DFT results

isolated neutral B–Fe atom pair, most stable electronic state found within the spin-unrestricted approach by scalar-relativistic r2SCAN -> expectation value of S² (0.8 Å apart) 0.75, expectation value of S² (0.9 Å apart) 0.81, expectation value of S² (1 Å apart) 0.76, expectation value of S² (1.1 Å apart) 0.77, expectation value of S² (1.2 Å apart) 0.78, expectation value of S² (1.3 Å apart) 0.82
an isolated pair of neutral V and Ba atoms, lowest electronic state found, spin-unrestricted by scalar-relativistic r2SCAN -> expectation value of S² (2.2 Å apart) 9.01, expectation value of S² (2.4 Å apart) 9.15
isolated neutral Ca–Tc atom pair, most stable electronic state found within the spin-unrestricted approach by scalar-relativistic r2SCAN -> expectation value of S² (0.6 Å apart) 0.75, expectation value of S² (0.7 Å apart) 0.75, expectation value of S² (0.8 Å apart) 0.75, expectation value of S² (0.9 Å apart) 0.76, expectation value of S² (1 Å apart) 0.75, expectation value of S² (1.1 Å apart) 0.75
an isolated pair of neutral O and Hg atoms, lowest electronic state found, spin-unrestricted by scalar-relativistic r2SCAN -> expectation value of S² (0.2 Å apart) 0.00, expectation value of S² (0.25 Å apart) 0.00, expectation value of S² (0.3 Å apart) 0.00, expectation value of S² (0.35 Å apart) 0.00, expectation value of S² (0.4 Å apart) 0.00, expectation value of S² (0.45 Å apart) 0.00
isolated neutral O–Y atom pair, most stable electronic state found within the spin-unrestricted approach by scalar-relativistic r2SCAN -> expectation value of S² (1 Å apart) 0.75, expectation value of S² (1.1 Å apart) 0.75, expectation value of S² (1.2 Å apart) 0.75, expectation value of S² (1.3 Å apart) 0.75, expectation value of S² (1.4 Å apart) 0.75, expectation value of S² (1.5 Å apart) 0.75
isolated neutral Cr–Sn atom pair, most stable electronic state found within the spin-unrestricted approach by scalar-relativistic r2SCAN -> expectation value of S² (0.3 Å apart) 2.19, expectation value of S² (0.35 Å apart) 0.00, expectation value of S² (0.4 Å apart) 0.00, expectation value of S² (0.45 Å apart) 0.75, expectation value of S² (0.5 Å apart) 0.00, expectation value of S² (0.6 Å apart) 0.00
isolated neutral Al–Ge atom pair, most stable electronic state found within the spin-unrestricted approach by scalar-relativistic r2SCAN -> expectation value of S² (1.8 Å apart) 0.79, expectation value of S² (2 Å apart) 3.75, expectation value of S² (2.2 Å apart) 3.75
isolated neutral H–Na atom pair, most stable electronic state found within the spin-unrestricted approach by scalar-relativistic r2SCAN -> expectation value of S² (1.2 Å apart) 0.00, expectation value of S² (1.3 Å apart) 0.00, expectation value of S² (1.4 Å apart) 0.00
an isolated pair of neutral Zr and Os atoms, lowest electronic state found, spin-unrestricted by scalar-relativistic r2SCAN -> expectation value of S² (0.8 Å apart) 0.55, expectation value of S² (0.9 Å apart) 0.05, expectation value of S² (1 Å apart) 0.00, expectation value of S² (1.1 Å apart) 0.00, expectation value of S² (1.2 Å apart) 0.06, expectation value of S² (1.3 Å apart) 0.12
isolated neutral Ru–Sb atom pair, most stable electronic state found within the spin-unrestricted approach by scalar-relativistic r2SCAN -> expectation value of S² (0.8 Å apart) 0.76, expectation value of S² (0.9 Å apart) 3.76, expectation value of S² (1 Å apart) 3.76, expectation value of S² (1.1 Å apart) 3.76, expectation value of S² (1.2 Å apart) 3.76, expectation value of S² (1.3 Å apart) 0.81
isolated neutral K–Pb atom pair, most stable electronic state found within the spin-unrestricted approach by scalar-relativistic r2SCAN -> expectation value of S² (0.7 Å apart) 3.76, expectation value of S² (0.8 Å apart) 3.76, expectation value of S² (0.9 Å apart) 0.76, expectation value of S² (1 Å apart) 0.76, expectation value of S² (1.1 Å apart) 0.76, expectation value of S² (1.2 Å apart) 0.76
an isolated pair of neutral N and Mg atoms, lowest electronic state found, spin-unrestricted by scalar-relativistic r2SCAN -> expectation value of S² (0.3 Å apart) 0.76, expectation value of S² (0.35 Å apart) 0.76, expectation value of S² (0.4 Å apart) 0.93, expectation value of S² (0.45 Å apart) 0.79, expectation value of S² (0.5 Å apart) 0.76, expectation value of S² (0.6 Å apart) 0.75
isolated neutral Br–Ba atom pair, most stable electronic state found within the spin-unrestricted approach by scalar-relativistic r2SCAN -> expectation value of S² (1.3 Å apart) 3.76, expectation value of S² (1.4 Å apart) 3.76, expectation value of S² (1.5 Å apart) 1.09, expectation value of S² (1.6 Å apart) 0.75, expectation value of S² (1.8 Å apart) 0.75, expectation value of S² (2 Å apart) 0.75
isolated neutral Ta–Au atom pair, most stable electronic state found within the spin-unrestricted approach by scalar-relativistic r2SCAN -> expectation value of S² (0.45 Å apart) 2.03, expectation value of S² (0.5 Å apart) 2.00, expectation value of S² (0.6 Å apart) 2.01, expectation value of S² (0.7 Å apart) 2.01, expectation value of S² (0.8 Å apart) 6.01, expectation value of S² (0.9 Å apart) 6.01
isolated neutral Ar–Ge atom pair, most stable electronic state found within the spin-unrestricted approach by scalar-relativistic r2SCAN -> expectation value of S² (1.8 Å apart) 2.01, expectation value of S² (2 Å apart) 2.01, expectation value of S² (2.2 Å apart) 2.01, expectation value of S² (2.4 Å apart) 2.01, expectation value of S² (2.6 Å apart) 2.01, expectation value of S² (2.8 Å apart) 2.01
isolated neutral Zn–Ru atom pair, most stable electronic state found within the spin-unrestricted approach by scalar-relativistic r2SCAN -> expectation value of S² (1.3 Å apart) 0.00, expectation value of S² (1.4 Å apart) 0.00, expectation value of S² (1.5 Å apart) 2.03, expectation value of S² (1.6 Å apart) 2.02, expectation value of S² (1.8 Å apart) 2.02, expectation value of S² (2 Å apart) 2.02
isolated neutral Br–Te atom pair, most stable electronic state found within the spin-unrestricted approach by scalar-relativistic r2SCAN -> expectation value of S² (2.2 Å apart) 0.76, expectation value of S² (2.4 Å apart) 0.76
isolated neutral N–Pd atom pair, most stable electronic state found within the spin-unrestricted approach by scalar-relativistic r2SCAN -> expectation value of S² (1.6 Å apart) 3.77
an isolated pair of neutral O and Ru atoms, lowest electronic state found, spin-unrestricted by scalar-relativistic r2SCAN -> expectation value of S² (0.45 Å apart) 2.01, expectation value of S² (0.5 Å apart) 2.01, expectation value of S² (0.6 Å apart) 2.01, expectation value of S² (0.7 Å apart) 0.00, expectation value of S² (0.8 Å apart) 0.00, expectation value of S² (0.9 Å apart) 0.00
isolated neutral Cl–Kr atom pair, most stable electronic state found within the spin-unrestricted approach by scalar-relativistic r2SCAN -> expectation value of S² (1.1 Å apart) 0.75, expectation value of S² (1.2 Å apart) 0.75, expectation value of S² (1.3 Å apart) 0.75, expectation value of S² (1.4 Å apart) 0.75, expectation value of S² (1.5 Å apart) 0.75, expectation value of S² (1.6 Å apart) 0.75
isolated neutral P–Cr atom pair, most stable electronic state found within the spin-unrestricted approach by scalar-relativistic r2SCAN -> expectation value of S² (1.1 Å apart) 3.90, expectation value of S² (1.2 Å apart) 3.79, expectation value of S² (1.3 Å apart) 3.78, expectation value of S² (1.4 Å apart) 3.80, expectation value of S² (1.5 Å apart) 3.83, expectation value of S² (1.6 Å apart) 3.90
isolated neutral Se–Au atom pair, most stable electronic state found within the spin-unrestricted approach by scalar-relativistic r2SCAN -> expectation value of S² (0.35 Å apart) 1.68, expectation value of S² (0.4 Å apart) 0.75, expectation value of S² (0.45 Å apart) 0.76, expectation value of S² (0.5 Å apart) 0.76, expectation value of S² (0.6 Å apart) 0.75, expectation value of S² (0.7 Å apart) 0.75
an isolated pair of neutral V and Co atoms, lowest electronic state found, spin-unrestricted by scalar-relativistic r2SCAN -> expectation value of S² (0.5 Å apart) 2.01, expectation value of S² (0.6 Å apart) 2.01, expectation value of S² (0.7 Å apart) 2.02, expectation value of S² (0.8 Å apart) 2.02, expectation value of S² (0.9 Å apart) 2.03, expectation value of S² (1 Å apart) 2.03
isolated neutral He–Cr atom pair, most stable electronic state found within the spin-unrestricted approach by scalar-relativistic r2SCAN -> expectation value of S² (2 Å apart) 12, expectation value of S² (2.2 Å apart) 12, expectation value of S² (2.4 Å apart) 12, expectation value of S² (2.6 Å apart) 12, expectation value of S² (2.8 Å apart) 12